Relaxed structures from a DFT study of Mo((CH3)3CN)2(N(CH3)2)2 adsorbed on Si-terminated tetragonal MoSi2(112) precovered with 2.4 N(CH3)2 per nm²

They can include metastable forms and reference structures, such as a clean host or a free molecule. Learned potentials proposed many of the starting structures, and made any amorphous part.

A slab (C8H24Mo32N4Si80), relaxed in rev-vdW-DF2 with the first 64 atoms held:
148
Lattice="12.8556 0 0 -0.0108 12.8556 0 0 0 25" pbc="T T F"
Si 0.033 0.033 6
Si 6.461 0.033 6
Si 3.244 3.247 6
Si 9.672 3.247 6
Si 0.028 6.461 6
Si 6.456 6.461 6
Si 3.239 9.675 6
Si 9.667 9.675 6
Si 4.03 0.817 6.673
Si 10.458 0.817 6.673
Si 0.814 4.031 6.673
Si 7.242 4.031 6.673
Si 4.025 7.245 6.673
Si 10.453 7.245 6.673
Si 0.808 10.459 6.673
Si 7.236 10.459 6.673
Mo 1.63 1.631 7.321
Mo 8.058 1.631 7.321
Mo 4.841 4.845 7.321
Mo 11.269 4.845 7.321
Mo 1.624 8.059 7.321
Mo 8.052 8.059 7.321
Mo 4.836 11.273 7.321
Mo 11.263 11.273 7.321
Si 5.657 2.445 7.968
Si 12.085 2.445 7.968
Si 2.44 5.659 7.968
Si 8.868 5.659 7.968
Si 5.652 8.873 7.968
Si 12.079 8.873 7.968
Si 2.435 12.087 7.968
Si 8.863 12.087 7.968
Si 0.015 0.015 8.641
Si 6.443 0.015 8.641
Si 3.226 3.229 8.641
Si 9.654 3.229 8.641
Si 0.01 6.443 8.641
Si 6.438 6.443 8.641
Si 3.221 9.657 8.641
Si 9.649 9.657 8.641
Mo 4.042 0.829 9.289
Mo 10.47 0.829 9.289
Mo 0.826 4.043 9.289
Mo 7.253 4.043 9.289
Mo 4.037 7.257 9.289
Mo 10.465 7.257 9.289
Mo 0.82 10.471 9.289
Mo 7.248 10.471 9.289
Si 1.642 1.643 9.937
Si 8.069 1.643 9.937
Si 4.853 4.857 9.937
Si 11.281 4.857 9.937
Si 1.636 8.071 9.937
Si 8.064 8.071 9.937
Si 4.847 11.285 9.937
Si 11.275 11.285 9.937
Si 5.639 2.427 10.609
Si 12.066 2.427 10.609
Si 2.422 5.641 10.609
Si 8.85 5.641 10.609
Si 5.633 8.855 10.609
Si 12.061 8.855 10.609
Si 2.417 12.069 10.609
Si 8.845 12.069 10.609
Mo 0.023 0.017 11.252
Mo 6.451 0.017 11.252
Mo 3.228 3.236 11.251
Mo 9.656 3.236 11.251
Mo 0.017 6.445 11.252
Mo 6.445 6.445 11.252
Mo 3.223 9.664 11.252
Mo 9.651 9.664 11.251
Si 4.02 0.808 11.839
Si 10.449 0.807 11.839
Si 4.016 7.235 11.839
Si 10.442 7.236 11.839
Si 0.809 4.027 11.853
Si 7.237 4.026 11.853
Si 0.804 10.454 11.853
Si 7.231 10.455 11.853
Si 1.631 1.641 12.757
Si 8.058 1.643 12.756
Si 4.852 4.846 12.757
Si 11.281 4.845 12.755
Si 1.625 8.071 12.755
Si 8.054 8.069 12.757
Si 4.848 11.273 12.756
Si 11.274 11.274 12.757
Mo 5.626 2.414 13.149
Mo 12.054 2.414 13.149
Mo 5.621 8.841 13.149
Mo 12.048 8.842 13.149
Mo 2.396 5.614 13.177
Mo 8.824 5.614 13.177
Mo 2.391 12.042 13.177
Mo 8.819 12.042 13.177
Si 0.034 0.03 13.841
Si 6.467 0.028 13.842
Si 3.244 3.245 13.84
Si 9.669 3.25 13.841
Si 0.034 6.456 13.842
Si 6.457 6.458 13.842
Si 3.236 9.677 13.841
Si 9.666 9.672 13.84
Si 4.002 0.759 14.29
Si 10.41 0.777 14.29
Si 3.978 7.205 14.29
Si 10.425 7.186 14.29
Si 0.758 3.944 14.492
Si 7.168 3.963 14.492
Si 0.736 10.39 14.492
Si 7.181 10.372 14.492
N 0.768 3.961 16.225
N 7.184 3.974 16.226
N 0.751 10.402 16.226
N 7.19 10.389 16.226
H 5.718 2.474 16.376
H 12.108 2.512 16.375
H 2.29 5.408 16.368
H 8.652 5.476 16.367
H 5.672 8.943 16.375
H 12.139 8.904 16.377
H 8.715 11.834 16.368
H 2.222 11.902 16.367
C 6.34 3.105 17.026
C 12.735 3.137 17.026
C 1.635 4.813 17.019
C 8.038 4.839 17.019
C 12.762 9.534 17.027
C 6.3 9.568 17.026
C 8.057 11.242 17.019
C 1.606 11.266 17.019
H 1.042 5.509 17.645
H 7.464 11.94 17.642
H 6.951 2.445 17.672
H 0.456 2.473 17.698
H 5.672 3.696 17.682
H 12.072 3.763 17.654
H 2.27 4.208 17.695
H 8.716 4.243 17.661
H 7.435 5.493 17.677
H 0.516 8.873 17.673
H 6.874 8.903 17.7
H 12.094 10.126 17.683
H 5.637 10.195 17.653
H 8.69 10.637 17.698
H 2.283 10.67 17.662
H 1.004 11.922 17.677

A slab (C8H24Mo32N4Si80), relaxed in rev-vdW-DF2 with the first 64 atoms held:
148
Lattice="12.8556 0 0 -0.0108 12.8556 0 0 0 25" pbc="T T F"
Si 0.033 0.033 6
Si 6.461 0.033 6
Si 3.244 3.247 6
Si 9.672 3.247 6
Si 0.028 6.461 6
Si 6.456 6.461 6
Si 3.239 9.675 6
Si 9.667 9.675 6
Si 4.03 0.817 6.673
Si 10.458 0.817 6.673
Si 0.814 4.031 6.673
Si 7.242 4.031 6.673
Si 4.025 7.245 6.673
Si 10.453 7.245 6.673
Si 0.808 10.459 6.673
Si 7.236 10.459 6.673
Mo 1.63 1.631 7.321
Mo 8.058 1.631 7.321
Mo 4.841 4.845 7.321
Mo 11.269 4.845 7.321
Mo 1.624 8.059 7.321
Mo 8.052 8.059 7.321
Mo 4.836 11.273 7.321
Mo 11.263 11.273 7.321
Si 5.657 2.445 7.968
Si 12.085 2.445 7.968
Si 2.44 5.659 7.968
Si 8.868 5.659 7.968
Si 5.652 8.873 7.968
Si 12.079 8.873 7.968
Si 2.435 12.087 7.968
Si 8.863 12.087 7.968
Si 0.015 0.015 8.641
Si 6.443 0.015 8.641
Si 3.226 3.229 8.641
Si 9.654 3.229 8.641
Si 0.01 6.443 8.641
Si 6.438 6.443 8.641
Si 3.221 9.657 8.641
Si 9.649 9.657 8.641
Mo 4.042 0.829 9.289
Mo 10.47 0.829 9.289
Mo 0.826 4.043 9.289
Mo 7.253 4.043 9.289
Mo 4.037 7.257 9.289
Mo 10.465 7.257 9.289
Mo 0.82 10.471 9.289
Mo 7.248 10.471 9.289
Si 1.642 1.643 9.937
Si 8.069 1.643 9.937
Si 4.853 4.857 9.937
Si 11.281 4.857 9.937
Si 1.636 8.071 9.937
Si 8.064 8.071 9.937
Si 4.847 11.285 9.937
Si 11.275 11.285 9.937
Si 5.639 2.427 10.609
Si 12.066 2.427 10.609
Si 2.422 5.641 10.609
Si 8.85 5.641 10.609
Si 5.633 8.855 10.609
Si 12.061 8.855 10.609
Si 2.417 12.069 10.609
Si 8.845 12.069 10.609
Mo 0.017 0.017 11.252
Mo 6.45 0.021 11.251
Mo 3.233 3.235 11.251
Mo 9.656 3.23 11.252
Mo 0.017 6.449 11.251
Mo 6.439 6.444 11.253
Mo 3.223 9.658 11.253
Mo 9.655 9.663 11.25
Si 10.454 0.81 11.845
Si 7.238 4.024 11.845
Si 4.021 7.238 11.845
Si 0.804 10.452 11.845
Si 4.019 0.811 11.857
Si 0.803 4.025 11.857
Si 10.442 7.238 11.856
Si 7.226 10.452 11.856
Si 8.054 1.632 12.717
Si 4.838 4.846 12.717
Si 1.622 8.06 12.717
Si 11.261 11.274 12.718
Si 1.65 1.638 12.797
Si 11.29 4.853 12.798
Si 8.073 8.067 12.796
Si 4.856 11.28 12.795
Mo 5.616 2.405 13.165
Mo 12.054 2.409 13.151
Mo 2.399 5.619 13.165
Mo 8.838 5.623 13.151
Mo 5.621 8.837 13.151
Mo 12.038 8.833 13.165
Mo 8.822 12.046 13.166
Mo 2.405 12.051 13.151
Si 6.474 0.017 13.836
Si 3.257 3.231 13.837
Si 0.041 6.447 13.837
Si 9.679 9.661 13.836
Si 0.034 0.043 13.851
Si 9.673 3.257 13.851
Si 6.457 6.472 13.852
Si 3.241 9.685 13.852
Si 10.383 0.799 14.297
Si 7.164 4.015 14.298
Si 3.948 7.228 14.297
Si 0.736 10.438 14.297
Si 4.045 0.665 14.493
Si 0.825 3.885 14.492
Si 10.459 7.103 14.492
Si 7.245 10.314 14.493
N 4.032 0.718 16.227
N 0.809 3.939 16.226
N 10.447 7.156 16.226
N 7.232 10.365 16.227
H 5.745 1.934 16.38
H 11.965 2.709 16.378
H 2.51 5.17 16.38
H 8.784 5.879 16.386
H 12.117 8.431 16.37
H 5.555 9.106 16.383
H 8.912 11.627 16.374
H 2.307 12.365 16.378
C 2.968 0.123 17.017
C 4.939 1.535 17.012
C 12.603 3.337 17.015
C 1.704 4.769 17.01
C 9.418 6.512 17.023
C 11.339 7.991 17.01
C 6.197 9.728 17.022
C 8.131 11.191 17.013
H 2.344 0.903 17.499
H 4.411 2.393 17.474
H 11.966 4.112 17.486
H 1.166 5.626 17.464
H 8.772 7.261 17.523
H 10.787 8.821 17.497
H 5.56 10.482 17.526
H 7.587 12.022 17.504
H 5.392 0.938 17.826
H 0.168 2.707 17.822
H 2.158 4.183 17.832
H 9.87 5.877 17.809
H 11.83 7.398 17.805
H 6.643 9.085 17.804
H 8.619 10.59 17.805
H 3.374 12.336 17.816

A slab (C8H24Mo32N4Si80), relaxed in rev-vdW-DF2 with the first 64 atoms held:
148
Lattice="12.8556 0 0 -0.0108 12.8556 0 0 0 25" pbc="T T F"
Si 0.033 0.033 6
Si 6.461 0.033 6
Si 3.244 3.247 6
Si 9.672 3.247 6
Si 0.028 6.461 6
Si 6.456 6.461 6
Si 3.239 9.675 6
Si 9.667 9.675 6
Si 4.03 0.817 6.673
Si 10.458 0.817 6.673
Si 0.814 4.031 6.673
Si 7.242 4.031 6.673
Si 4.025 7.245 6.673
Si 10.453 7.245 6.673
Si 0.808 10.459 6.673
Si 7.236 10.459 6.673
Mo 1.63 1.631 7.321
Mo 8.058 1.631 7.321
Mo 4.841 4.845 7.321
Mo 11.269 4.845 7.321
Mo 1.624 8.059 7.321
Mo 8.052 8.059 7.321
Mo 4.836 11.273 7.321
Mo 11.263 11.273 7.321
Si 5.657 2.445 7.968
Si 12.085 2.445 7.968
Si 2.44 5.659 7.968
Si 8.868 5.659 7.968
Si 5.652 8.873 7.968
Si 12.079 8.873 7.968
Si 2.435 12.087 7.968
Si 8.863 12.087 7.968
Si 0.015 0.015 8.641
Si 6.443 0.015 8.641
Si 3.226 3.229 8.641
Si 9.654 3.229 8.641
Si 0.01 6.443 8.641
Si 6.438 6.443 8.641
Si 3.221 9.657 8.641
Si 9.649 9.657 8.641
Mo 4.042 0.829 9.289
Mo 10.47 0.829 9.289
Mo 0.826 4.043 9.289
Mo 7.253 4.043 9.289
Mo 4.037 7.257 9.289
Mo 10.465 7.257 9.289
Mo 0.82 10.471 9.289
Mo 7.248 10.471 9.289
Si 1.642 1.643 9.937
Si 8.069 1.643 9.937
Si 4.853 4.857 9.937
Si 11.281 4.857 9.937
Si 1.636 8.071 9.937
Si 8.064 8.071 9.937
Si 4.847 11.285 9.937
Si 11.275 11.285 9.937
Si 5.639 2.427 10.609
Si 12.066 2.427 10.609
Si 2.422 5.641 10.609
Si 8.85 5.641 10.609
Si 5.633 8.855 10.609
Si 12.061 8.855 10.609
Si 2.417 12.069 10.609
Si 8.845 12.069 10.609
Mo 0.023 0.017 11.252
Mo 6.45 0.017 11.252
Mo 3.228 3.237 11.252
Mo 9.656 3.236 11.252
Mo 0.017 6.445 11.252
Mo 6.445 6.445 11.252
Mo 3.223 9.664 11.252
Mo 9.651 9.664 11.252
Si 4.022 0.806 11.839
Si 10.447 0.808 11.839
Si 4.014 7.236 11.839
Si 10.444 7.234 11.839
Si 0.81 4.026 11.853
Si 7.237 4.027 11.853
Si 0.803 10.455 11.853
Si 7.231 10.454 11.853
Si 1.629 1.644 12.755
Si 8.059 1.641 12.757
Si 4.854 4.845 12.755
Si 11.278 4.847 12.757
Si 1.626 8.069 12.757
Si 8.052 8.071 12.754
Si 4.846 11.275 12.759
Si 11.277 11.273 12.756
Mo 5.626 2.414 13.149
Mo 12.054 2.414 13.149
Mo 5.621 8.842 13.149
Mo 12.049 8.842 13.15
Mo 2.396 5.615 13.176
Mo 8.824 5.615 13.177
Mo 2.391 12.043 13.176
Mo 8.819 12.042 13.177
Si 0.04 0.028 13.842
Si 6.459 0.033 13.841
Si 9.672 3.244 13.84
Si 3.239 3.254 13.842
Si 0.025 6.46 13.84
Si 6.463 6.456 13.843
Si 3.239 9.672 13.84
Si 9.662 9.68 13.841
Si 3.969 0.792 14.289
Si 10.431 0.757 14.29
Si 4.001 7.181 14.29
Si 10.392 7.218 14.29
Si 7.189 3.942 14.492
Si 0.725 3.978 14.492
Si 0.755 10.37 14.492
Si 7.155 10.398 14.492
N 0.743 3.989 16.226
N 7.199 3.96 16.226
N 0.765 10.39 16.226
N 7.171 10.411 16.226
H 5.673 2.522 16.377
H 12.166 2.458 16.377
H 8.732 5.395 16.368
H 2.173 5.528 16.367
H 5.693 8.924 16.377
H 12.094 8.952 16.378
H 2.299 11.824 16.367
H 8.65 11.902 16.367
C 6.301 3.147 17.027
C 12.787 3.09 17.027
C 8.066 4.813 17.018
C 1.59 4.862 17.018
C 6.317 9.552 17.027
C 12.723 9.577 17.027
C 1.633 11.241 17.018
C 8.029 11.272 17.019
H 5.638 3.781 17.647
H 2.298 4.274 17.635
H 7.474 5.521 17.631
H 12.061 10.211 17.649
H 1.042 11.949 17.632
H 0.566 2.432 17.652
H 6.869 2.485 17.707
H 12.119 3.658 17.704
H 8.689 4.208 17.706
H 0.982 5.485 17.702
H 0.436 8.913 17.707
H 6.921 8.89 17.678
H 5.652 10.151 17.679
H 2.257 10.637 17.705
H 8.7 10.674 17.666
H 7.428 11.934 17.673

A slab (C8H24Mo32N4Si80), relaxed in rev-vdW-DF2 with the first 64 atoms held:
148
Lattice="12.8556 0 0 -0.0108 12.8556 0 0 0 25" pbc="T T F"
Si 0.033 0.033 6
Si 6.461 0.033 6
Si 3.244 3.247 6
Si 9.672 3.247 6
Si 0.028 6.461 6
Si 6.456 6.461 6
Si 3.239 9.675 6
Si 9.667 9.675 6
Si 4.03 0.817 6.673
Si 10.458 0.817 6.673
Si 0.814 4.031 6.673
Si 7.242 4.031 6.673
Si 4.025 7.245 6.673
Si 10.453 7.245 6.673
Si 0.808 10.459 6.673
Si 7.236 10.459 6.673
Mo 1.63 1.631 7.321
Mo 8.058 1.631 7.321
Mo 4.841 4.845 7.321
Mo 11.269 4.845 7.321
Mo 1.624 8.059 7.321
Mo 8.052 8.059 7.321
Mo 4.836 11.273 7.321
Mo 11.263 11.273 7.321
Si 5.657 2.445 7.968
Si 12.085 2.445 7.968
Si 2.44 5.659 7.968
Si 8.868 5.659 7.968
Si 5.652 8.873 7.968
Si 12.079 8.873 7.968
Si 2.435 12.087 7.968
Si 8.863 12.087 7.968
Si 0.015 0.015 8.641
Si 6.443 0.015 8.641
Si 3.226 3.229 8.641
Si 9.654 3.229 8.641
Si 0.01 6.443 8.641
Si 6.438 6.443 8.641
Si 3.221 9.657 8.641
Si 9.649 9.657 8.641
Mo 4.042 0.829 9.289
Mo 10.47 0.829 9.289
Mo 0.826 4.043 9.289
Mo 7.253 4.043 9.289
Mo 4.037 7.257 9.289
Mo 10.465 7.257 9.289
Mo 0.82 10.471 9.289
Mo 7.248 10.471 9.289
Si 1.642 1.643 9.937
Si 8.069 1.643 9.937
Si 4.853 4.857 9.937
Si 11.281 4.857 9.937
Si 1.636 8.071 9.937
Si 8.064 8.071 9.937
Si 4.847 11.285 9.937
Si 11.275 11.285 9.937
Si 5.639 2.427 10.609
Si 12.066 2.427 10.609
Si 2.422 5.641 10.609
Si 8.85 5.641 10.609
Si 5.633 8.855 10.609
Si 12.061 8.855 10.609
Si 2.417 12.069 10.609
Si 8.845 12.069 10.609
Mo 0.017 0.023 11.252
Mo 6.445 0.023 11.252
Mo 3.234 3.231 11.252
Mo 9.662 3.231 11.251
Mo 0.012 6.45 11.252
Mo 6.439 6.45 11.252
Mo 3.229 9.659 11.252
Mo 9.656 9.659 11.251
Si 0.803 4.022 11.839
Si 7.232 4.021 11.839
Si 0.798 10.449 11.839
Si 7.226 10.45 11.839
Si 4.026 0.813 11.853
Si 10.454 0.813 11.853
Si 4.02 7.241 11.853
Si 10.448 7.241 11.853
Si 1.642 1.631 12.756
Si 8.069 1.632 12.757
Si 4.842 4.856 12.756
Si 11.27 4.856 12.756
Si 1.636 8.06 12.757
Si 8.065 8.059 12.756
Si 4.837 11.283 12.756
Si 11.264 11.284 12.756
Mo 2.409 5.628 13.149
Mo 8.838 5.628 13.149
Mo 2.404 12.056 13.149
Mo 8.832 12.056 13.149
Mo 5.613 2.401 13.177
Mo 12.041 2.401 13.177
Mo 5.607 8.828 13.177
Mo 12.035 8.829 13.177
Si 0.031 0.034 13.841
Si 6.459 0.033 13.841
Si 3.249 3.243 13.842
Si 9.675 3.244 13.842
Si 0.026 6.46 13.841
Si 6.453 6.462 13.841
Si 3.242 9.671 13.842
Si 9.671 9.671 13.842
Si 0.78 3.977 14.29
Si 7.201 3.985 14.29
Si 0.768 10.412 14.29
Si 7.202 10.406 14.29
Si 3.97 0.737 14.492
Si 10.392 0.742 14.492
Si 3.958 7.17 14.492
Si 10.393 7.164 14.492
N 3.979 0.754 16.226
N 10.402 0.76 16.226
N 3.97 7.186 16.226
N 10.401 7.183 16.226
H 5.497 2.206 16.367
H 11.896 2.236 16.367
H 2.477 5.714 16.377
H 8.879 5.741 16.376
H 11.922 8.632 16.367
H 5.462 8.665 16.367
H 8.897 12.144 16.377
H 2.448 12.166 16.376
C 4.85 1.603 17.019
C 11.258 1.624 17.019
C 3.104 6.339 17.027
C 9.512 6.36 17.027
C 4.83 8.046 17.019
C 11.27 8.033 17.019
C 3.084 12.782 17.027
C 9.521 12.773 17.027
H 10.678 8.726 17.649
H 8.864 0.53 17.664
H 2.44 0.551 17.666
H 5.494 0.995 17.684
H 11.911 1.027 17.685
H 4.26 2.29 17.656
H 10.655 2.302 17.654
H 3.698 5.675 17.684
H 10.088 5.69 17.694
H 2.441 6.948 17.672
H 8.855 6.986 17.66
H 5.489 7.447 17.677
H 11.909 7.427 17.69
H 4.23 8.719 17.662
H 3.663 12.11 17.689
H 10.111 12.113 17.691

A slab (C20H54Mo33N8Si80), relaxed in rev-vdW-DF2 with the first 64 atoms held:
195
Lattice="12.8556 0 0 -0.0108 12.8556 0 0 0 30" pbc="T T F"
Si 0.033 0.033 6
Si 6.461 0.033 6
Si 3.244 3.247 6
Si 9.672 3.247 6
Si 0.028 6.461 6
Si 6.456 6.461 6
Si 3.239 9.675 6
Si 9.667 9.675 6
Si 4.03 0.817 6.673
Si 10.458 0.817 6.673
Si 0.814 4.031 6.673
Si 7.242 4.031 6.673
Si 4.025 7.245 6.673
Si 10.453 7.245 6.673
Si 0.808 10.459 6.673
Si 7.236 10.459 6.673
Mo 1.63 1.631 7.321
Mo 8.058 1.631 7.321
Mo 4.841 4.845 7.321
Mo 11.269 4.845 7.321
Mo 1.624 8.059 7.321
Mo 8.052 8.059 7.321
Mo 4.836 11.273 7.321
Mo 11.263 11.273 7.321
Si 5.657 2.445 7.968
Si 12.085 2.445 7.968
Si 2.44 5.659 7.968
Si 8.868 5.659 7.968
Si 5.652 8.873 7.968
Si 12.079 8.873 7.968
Si 2.435 12.087 7.968
Si 8.863 12.087 7.968
Si 0.015 0.015 8.641
Si 6.443 0.015 8.641
Si 3.226 3.229 8.641
Si 9.654 3.229 8.641
Si 0.01 6.443 8.641
Si 6.438 6.443 8.641
Si 3.221 9.657 8.641
Si 9.649 9.657 8.641
Mo 4.042 0.829 9.289
Mo 10.47 0.829 9.289
Mo 0.826 4.043 9.289
Mo 7.253 4.043 9.289
Mo 4.037 7.257 9.289
Mo 10.465 7.257 9.289
Mo 0.82 10.471 9.289
Mo 7.248 10.471 9.289
Si 1.642 1.643 9.937
Si 8.069 1.643 9.937
Si 4.853 4.857 9.937
Si 11.281 4.857 9.937
Si 1.636 8.071 9.937
Si 8.064 8.071 9.937
Si 4.847 11.285 9.937
Si 11.275 11.285 9.937
Si 5.639 2.427 10.609
Si 12.066 2.427 10.609
Si 2.422 5.641 10.609
Si 8.85 5.641 10.609
Si 5.633 8.855 10.609
Si 12.061 8.855 10.609
Si 2.417 12.069 10.609
Si 8.845 12.069 10.609
Mo 6.441 0.012 11.246
Mo 0.02 0.012 11.253
Mo 3.228 3.236 11.252
Mo 9.646 3.233 11.254
Mo 0.011 6.45 11.268
Mo 6.437 6.462 11.27
Mo 3.232 9.663 11.261
Mo 9.658 9.656 11.254
Si 4.023 0.817 11.829
Si 4.033 7.226 11.845
Si 0.815 10.444 11.828
Si 7.236 10.446 11.848
Si 10.455 0.815 11.87
Si 0.809 4.026 11.87
Si 7.236 4.03 11.863
Si 10.449 7.232 11.867
Si 8.049 1.645 12.734
Si 1.619 1.662 12.726
Si 1.614 8.058 12.72
Si 4.83 11.282 12.695
Si 11.236 11.292 12.716
Si 4.853 4.867 12.788
Si 11.27 4.859 12.761
Si 8.05 8.065 12.77
Mo 5.622 2.41 13.141
Mo 12.05 2.424 13.119
Mo 2.409 5.634 13.146
Mo 8.829 12.061 13.128
Mo 8.832 5.63 13.16
Mo 12.046 8.827 13.173
Mo 5.617 8.856 13.242
Mo 2.395 12.061 13.156
Si 6.446 0.049 13.81
Si 12.824 0.117 13.841
Si 3.22 3.313 13.848
Si 9.668 3.297 13.832
Si 3.21 9.748 13.843
Si 9.639 9.695 13.816
Si 0.029 6.457 13.867
Si 6.441 6.489 13.869
Si 0.548 10.594 14.25
Si 3.896 0.888 14.266
Si 3.751 7.431 14.357
Si 7.068 10.553 14.397
Si 10.14 0.964 14.481
Si 0.638 4.033 14.503
Si 7.044 4.079 14.484
Si 10.3 7.266 14.487
H 0.817 1.631 15.931
H 6.106 1.982 16.098
N 10.196 0.925 16.243
N 0.723 3.715 16.243
N 6.963 3.894 16.227
N 10.49 7.269 16.236
N 3.849 7.589 16.244
H 10.819 11.778 16.224
H 9.904 5.258 16.337
H 1.785 7.115 16.341
N 7.107 10.524 16.282
H 2.173 12.201 16.306
H 3.664 5.474 16.393
H 5.331 6.088 16.437
H 8.348 8.783 16.389
H 2.15 8.851 16.439
H 11.333 9.196 16.377
H 9.214 10.348 16.437
H 9.543 2.892 16.588
Mo 5.275 9.269 16.602
H 6.211 12.425 16.558
H 8.001 12.434 16.598
C 1.102 2.385 16.681
H 7.707 5.802 16.727
H 2.2 2.306 16.847
C 4.309 6.284 16.776
C 2.483 7.858 16.758
C 8.31 9.813 16.769
C 6.403 2.715 16.86
H 0.699 5.694 16.941
C 10.445 5.998 16.941
C 11.279 8.257 16.946
C 7.095 11.873 16.896
C 10.843 12.659 16.886
C 10.201 2.138 17.046
H 1.398 10.773 17.041
H 11.92 0.018 17.113
H 11.459 5.602 17.124
H 12.324 7.913 17.108
N 4.137 10.515 17.082
H 11.21 2.585 17.153
C 7.386 4.866 17.207
H 4.268 0.346 17.334
C 0.983 4.69 17.277
C 1.987 11.678 17.254
H 7.141 2.241 17.538
H 5.506 2.973 17.464
H 0.599 2.133 17.636
H 2.05 4.709 17.582
H 8.222 4.485 17.828
H 10.342 12.398 17.84
H 6.552 5.094 17.9
H 9.943 6.106 17.921
H 4.279 6.301 17.875
H 2.475 7.789 17.859
H 10.84 8.463 17.942
H 8.298 9.789 17.867
H 1.385 12.328 17.909
C 3.308 11.337 17.959
H 7.065 11.78 17.994
H 9.808 1.918 18.057
N 5.985 8.563 18.057
H 0.389 4.455 18.183
C 4.049 12.651 18.265
H 4.994 12.468 18.794
H 3.419 0.428 18.898
H 8.484 7.953 18.936
H 7.488 6.491 19.114
H 2.453 9.659 19.062
C 2.993 10.594 19.267
C 6.387 8.35 19.437
C 7.667 7.496 19.51
H 7.55 10.188 19.706
H 5.112 6.604 19.762
H 3.904 10.359 19.827
H 2.352 11.228 19.898
H 5.811 10.389 20.012
H 4.307 8.16 20.104
C 6.658 9.703 20.126
C 5.254 7.611 20.178
H 7.99 7.403 20.558
H 5.519 7.505 21.241
H 6.837 9.541 21.2
